Calculated properties

GGA-PBE run on HfZrS4 (space group P-4m2) finished: lowest q = 0 optical phonon frequency ν_opt (minus sign if imaginary) = -67.11 cm-1
GGA-PBEsol run on Pb2ZnS2Te (space group I4mm) finished: N(E) within ~0.2 eV of EF = 0.202 states/eV per atom
DFT-LDA run on cadmium tin oxide CdSn3O4 (space group P4mm), cell parameters taken from MgSn3O4 (remark: doubtful: the gap is so narrow that the bands may be inverted) finished: directionally averaged hole effective mass (harmonic mean) = 0.788 m₀
GGA-PBE run on Fe5B2Si (space group I4/mcm), under biaxial strain of -1.6% in the (001) plane finished: strain along the (001) plane normal = 1.667 %
GGA-PBEsol run on barium bromide (BaBr2) (space group P-62m), cell parameters taken from BaCl2 finished: K0 = 61 GPa; vs experimental value: unstrained BaBr2 (Pnma): bulk modulus 38.6 GPa
GGA-PBEsol run on 3R-copper indium oxide, under biaxial strain of -1% in the (10-10) plane finished: strain along the (10-10) plane normal = 1.054 %
GGA-PBE run on B2PN, 2D sheet finished: ionization potential (IP) = 4.91 eV
SevenNet-l3i5 (machine-learned potential) run on niobium chromium nitride Nb7CrN8 (space group P-3m1) finished: K0 = 263 GPa
GGA-PBE run on indium antimonide (InSb) finished: K0 = 38 GPa; vs experimental value: bulk modulus 47 GPa (zincblende)
GGA-PBEsol run on ordered In0.75Ga0.25Sb (space group P-43m) (remark: doubtful) finished: lowest q = 0 optical phonon frequency ν_opt (minus sign if imaginary) = 37.44 cm-1
DFT-LDA run on ordered GeSe0.5Te0.5, 2D sheet, uniaxially strained in-plane by -1%, normal to a shortest lattice vector finished: ionization potential (IP) = 4.48 eV
SCAN run on antimony trisulfide (Sb2S3), 2D sheet, both in-plane lattice constants changed by +1% finished: ionization potential (IP) = 6.11 eV
DFT-LDA run on intermetallic LiAgSn2 (space group P-3m1) finished: N(E) within ~0.2 eV of EF = 0.386 states/eV per atom, average electron speed at the Fermi level = 9.223 10⁵ m/s
PET-OMAD-S (machine-learned potential) run on hafnium nitride (HfN) (space group Fm-3m), cell parameters taken from NbN (remark: without LO-TO splitting) finished: highest optical phonon frequency at Γ = 597 cm-1
GGA-PBEsol run on Cd3PSb (space group Pmm2), +1% biaxial strain in the (001) plane finished: largest Cd–ligand distance in the first coordination shell = 3.469 Å, strain along the (001) plane normal = -1.094 %
GGA-PBE run on gold gallium oxide AuGaO2 (space group P3m1) (remark: doubtful: it includes the strain energy of another functional's geometry) finished: enthalpy of formation = -0.65 eV/atom